Calculated properties

CrLiS$_{2}$ (I4$_{1}$/amd, tetragonal) | r2SCAN+rVV10 | crystallographic density D$_{x}$: 3.32 g/cm^3 | energy above the convex hull of competing phases: 126 meV/atom | cohesive energy: 4.06 eV per atom [experiment: CrLiS2 (ordered NiAs type, P-3m1): density = 3.26 g/cm³ (X-ray density, X-ray diffraction)]
L12 GaPt$_{3}$ | r²SCAN | crystallographic density D$_{x}$: 18.22 g/cm^3 | energy above the convex hull of competing phases: 20 meV/atom | cohesive energy: 5.43 eV per atom | N(E$_{F}$): 0.68 per eV per atom
Nb$_{2}$InAcO$_{7}$ (Amm2, orthorhombic) | r²SCAN | crystallographic density D$_{x}$: 6.19 g/cm^3 | energy above the convex hull of competing phases: 77 meV/atom | cohesive energy: 6.36 eV per atom
CdCsSb (P4/nmm, tetragonal) | r2SCAN+rVV10 | crystallographic density D$_{x}$: 5.67 g/cm^3 | energy above the convex hull of competing phases: -83 meV/atom | cohesive energy: 2.17 eV per atom | N(E$_{F}$): 0.09 per eV per atom